First-principles data

Calculations on YZn8Co15S32 [R-3m] with DFT (r2SCAN) yield a theoretical E_gap of 0.7 eV.
Calculations on triclinic Na7Pr16CuGeRu7O48 [P-1] with hybrid DFT (HSE06) (remark: 4f levels left out) yield a theoretical E_gap of 1.7 eV.